{"compound": "NbMoSe2Te2", "space_group": "P2/m", "method": "rSCAN", "D(E) averaged from about 0.2 eV below to about 0.2 eV above EF [states/eV per atom]": 0.434}
{"compound": "hcp Nb", "method": "GGA-PBEsol", "D(E) averaged from about 0.2 eV below to about 0.2 eV above EF [states/eV per atom]": 1.358, "average electron speed at the Fermi level [10⁵ m/s]": 4.784, "total energy with respect to the face-centered cubic phase [meV per atom]": -35.66}
{"compound": "rhombohedral Al2Se2Te", "space_group": "R3m", "method": "rev-vdW-DF2", "D(E) averaged from about 0.2 eV below to about 0.2 eV above EF [states/eV per atom]": 0.213}
{"compound": "trigonal ZnGePAs", "space_group": "P3m1", "system": "in the ZnPbPAs lattice", "method": "PBE+D3", "D(E) averaged from about 0.2 eV below to about 0.2 eV above EF [states/eV per atom]": 0.088}